Simulation summary

Compound & Symmetry & Functional & Remark & Result & experiment \\
\hline
Re$_6$La$_4$O$_{19}$ & No. 197 & r2SCAN meta-GGA & - & maximum on-site magnetic moment 0.37 μB; saturation magnetization 0.00 T; magnitude of the spin polarization at the Fermi level 0.00 %; ferromagnetic stabilization energy relative to the lowest competing magnetic order -6 meV per magnetic atom & - \\
LiCrVO4 & Imma & r²SCAN+U & the magnetic order is undecided & maximum on-site magnetic moment 2.40 μB; saturation magnetization 0.00 T; ferromagnetic stabilization energy relative to the lowest competing magnetic order -16 meV per magnetic atom & - \\
Ru$_2$Sc$_7$Te$_2$ & No. 44 & HSE06 hybrid DFT & the magnetic order is undecided & maximum on-site magnetic moment 0.34 μB; saturation magnetization 0.07 T; ferromagnetic stabilization energy relative to the lowest competing magnetic order 5 meV per magnetic atom & - \\
Ti$_3$CBi & No. 221 & r2SCAN meta-GGA & the magnetic order is undecided & maximum on-site magnetic moment 0.51 μB; saturation magnetization 0.36 T; magnitude of the spin polarization at the Fermi level 35 %; ferromagnetic stabilization energy relative to the lowest competing magnetic order 0.0 meV per magnetic atom & - \\
VS & No. 194 & r2SCAN meta-GGA & - & maximum on-site magnetic moment 2.22 μB; saturation magnetization 0.00 T; ferromagnetic stabilization energy relative to the lowest competing magnetic order -352 meV per magnetic atom & - \\
MnS$_{7}$Y$_{4}$ & Cm & r2SCAN meta-GGA & - & maximum on-site magnetic moment 4.35 μB; saturation magnetization 0.00 T; ferromagnetic stabilization energy relative to the lowest competing magnetic order -8 meV per magnetic atom & - \\
LaC & I4/mmm & r2SCAN meta-GGA & - & maximum on-site magnetic moment 0.66 μB; saturation magnetization 0.27 T; magnitude of the spin polarization at the Fermi level 63 %; ferromagnetic stabilization energy relative to the lowest competing magnetic order 5 meV per magnetic atom & - \\
Magnéli phase V5O9 & P-1 & r2SCAN meta-GGA & - & maximum on-site magnetic moment 1.29 μB; saturation magnetization 0.58 T; ferromagnetic stabilization energy relative to the lowest competing magnetic order 17 meV per magnetic atom & - \\
TcCr$_8$ & No. 139 & r2SCAN meta-GGA & - & maximum on-site magnetic moment 2.43 μB; saturation magnetization 0.00 T; magnitude of the spin polarization at the Fermi level 0.00 %; ferromagnetic stabilization energy relative to the lowest competing magnetic order -234 meV per magnetic atom & - \\
MgCa$_3$H$_2$ & No. 63 & r2SCAN meta-GGA & the magnetic order is undecided & maximum on-site magnetic moment 0.05 μB; saturation magnetization 0.01 T; magnitude of the spin polarization at the Fermi level 4 % & - \\
W$_3$MgN$_4$ & No. 221 & r2SCAN meta-GGA & - & maximum on-site magnetic moment 0.22 μB; saturation magnetization 0.00 T; magnitude of the spin polarization at the Fermi level 0.00 %; ferromagnetic stabilization energy relative to the lowest competing magnetic order -5 meV per magnetic atom & - \\
Gd5Te7 & P-1 & r2SCAN meta-GGA & the magnetic order is undecided & maximum on-site magnetic moment 7.08 μB; saturation magnetization 0.00 T; magnitude of the spin polarization at the Fermi level 0.00 %; ferromagnetic stabilization energy relative to the lowest competing magnetic order -3 meV per magnetic atom & - \\
FeNb2O6 & Pbcn & r²SCAN+U & the magnetic order is undecided & maximum on-site magnetic moment 3.48 μB; saturation magnetization 0.00 T; ferromagnetic stabilization energy relative to the lowest competing magnetic order 0.0 meV per magnetic atom & ordered moment = 3.87 μB (for Fe, 4.2 K) \\
Co$_4$MnTi$_3$ & No. 166 & r2SCAN meta-GGA & - & maximum on-site magnetic moment 3.52 μB; saturation magnetization 0.77 T; magnitude of the spin polarization at the Fermi level 65 %; ferromagnetic stabilization energy relative to the lowest competing magnetic order 45 meV per magnetic atom & - \\
Rh$_2$NiSe$_4$ & No. 12 & r²SCAN+rVV10 & - & maximum on-site magnetic moment 0.99 μB; saturation magnetization 0.00 T; magnitude of the spin polarization at the Fermi level 0.00 %; ferromagnetic stabilization energy relative to the lowest competing magnetic order -39 meV per magnetic atom & - \\
MoGdO$_4$F & No. 14 & r²SCAN+U & the magnetic order is undecided & maximum on-site magnetic moment 6.86 μB; saturation magnetization 0.00 T; ferromagnetic stabilization energy relative to the lowest competing magnetic order 0.0 meV per magnetic atom & - \\
Li2Mn3O7 & P-1 & r2SCAN meta-GGA & - & maximum on-site magnetic moment 2.43 μB; saturation magnetization 0.00 T; ferromagnetic stabilization energy relative to the lowest competing magnetic order -7 meV per magnetic atom & - \\
Ga$_3$Fe$_{13}$ & No. 38 & r2SCAN meta-GGA & - & maximum on-site magnetic moment 2.79 μB; saturation magnetization 2.03 T; magnitude of the spin polarization at the Fermi level 43 %; ferromagnetic stabilization energy relative to the lowest competing magnetic order 108 meV per magnetic atom & - \\
V$_2$TiO$_4$ & No. 227 & r²SCAN+rVV10 & - & maximum on-site magnetic moment 2.00 μB; saturation magnetization 0.00 T; ferromagnetic stabilization energy relative to the lowest competing magnetic order -275 meV per magnetic atom & - \\
TaNiO$_4$ & No. 13 & r2SCAN meta-GGA & the magnetic order is undecided & maximum on-site magnetic moment 0.89 μB; saturation magnetization 0.19 T; ferromagnetic stabilization energy relative to the lowest competing magnetic order 0.0 meV per magnetic atom & - \\
Al$_2$CoMn & No. 139 & r2SCAN meta-GGA & the magnetic order is undecided & maximum on-site magnetic moment 3.12 μB; saturation magnetization 0.00 T; magnitude of the spin polarization at the Fermi level 0.00 %; ferromagnetic stabilization energy relative to the lowest competing magnetic order -46 meV per magnetic atom & - \\
MnTl$_2$Cl$_4$ & No. 139 & r²SCAN+rVV10 & - & maximum on-site magnetic moment 4.34 μB; saturation magnetization 0.00 T; ferromagnetic stabilization energy relative to the lowest competing magnetic order -61 meV per magnetic atom & - \\
PbCrO$_4$B & No. 62 & r²SCAN+U & - & maximum on-site magnetic moment 2.40 μB; saturation magnetization 0.00 T; ferromagnetic stabilization energy relative to the lowest competing magnetic order -1 meV per magnetic atom & - \\
IrMgSr$_2$O$_6$ & No. 87 & r2SCAN meta-GGA & - & maximum on-site magnetic moment 1.13 μB; saturation magnetization 0.00 T; ferromagnetic stabilization energy relative to the lowest competing magnetic order -83 meV per magnetic atom & - \\